Computed values

When an N vacancy with added F near the interface of Si3N4 on the polar faces of GaN (3.4 Å into the amorphous Si3N4 from interface 1, the Ga face, (0001), of GaN against Si3N4) is calculated with TASK (remark: one site in one model; the same calculation in HSE06 missed its lab check), the transition level above valence band of GaN (+2/0) is 1.85 eV. We ran r2SCAN on a Ga vacancy near the interface of HfO2 on GaN(0001) (6.1 Å into the GaN from interface 1, the Ga face, (0001), of GaN against HfO2, at a site bonded to 4 N) (remark: one site in one model; the defect moves or rebonds away from this site; the same calculation in HSE06 missed its lab check) and found that its transition level above valence band of GaN (+3/0) is 0.29 eV. We ran HISS on interstitial O near the Al2SiO5/GaN(0001) interface (1.3 Å into the GaN from interface 2, the N face, (000-1), of GaN against Al2SiO5, bonded to 4 Ga at charge +2, bonded to 3 Ga at charge -2) (remark: one site in one model; includes a wider rearrangement of the stack; the same calculation in HSE06 missed its lab check) and found that its transition level above valence band of GaN (0/-2) is 3.02 eV. We ran HISS on a Ga vacancy near the SiO2 interface on both polar faces of GaN (GaN (0001) Ga-face against SiO2, interface 1, 5.9 Å into GaN, site bonded to 4 N) (remark: one site in one model; a metastable level in HSE06; a broken-symmetry spin state; the same calculation in HSE06 missed its lab check) and found that its transition level above valence band of GaN (+1/0) is 1.29 eV.